Compound  Symmetry  System  Method  Remark  Result
Al<sub>3</sub>CoSn<sub>2</sub>Y<sub>3</sub> (10-10)  P-62m, no. 189  6.2 Å thick film  LDA  -  E<sub>vac</sub> − E<sub>F</sub> 3.92 eV
HfNbAg  -  (100) film, about 8 Å thick, with Li for the outermost Ag  HSE06  -  mean density of states in a window of roughly ±0.2 eV centred on E<sub>F</sub> 0.619 states/eV per atom
Ba<sub>4</sub>BiHg<sub>4</sub>K<sub>4</sub>Sb<sub>3</sub>  P-43m, no. 215  -  r²SCAN+D3(BJ)  doubtful: it includes the strain energy of another functional's geometry  E<sub>f</sub> -0.80 eV per atom
O<sub>6</sub>Ta<sub>2</sub>V  P-31m, no. 162  neutral interstitial H atom, 27-atom supercell, referenced to the pure elements  WC  doubtful: it includes the strain energy of another functional's geometry  defect formation energy 0.50 eV
CdS<sub>2</sub>TeZn<sub>2</sub>  P3m1, no. 156  -  SevenNet-l3i5 (machine-learned potential)  -  c<sub>44</sub> 16.37 GPa; ν<sub>H</sub> 0.350; polycrystalline longitudinal sound velocity 3.978 km/s; transverse elastic wave velocity in the polycrystal 1.911 km/s; θ<sub>D</sub> from elastic constants 217.6 K
As<sub>5</sub>Ga<sub>2</sub>In<sub>3</sub>  C2, no. 5  -  mBEEF  doubtful: the gap is so narrow that the bands may be inverted  direction-averaged hole mass m<sub>h</sub> (harmonic mean) 0.053 m₀
C<sub>2</sub>CaF<sub>6</sub>O<sub>6</sub>S<sub>2</sub>  R-3, no. 148  freestanding sheet, layer count 2  LDA  -  energy of cleavage 0.23 J/m^2
PdSe6I2  P-1  -  rVV10  -  volume per atom 29.2 Å³/atom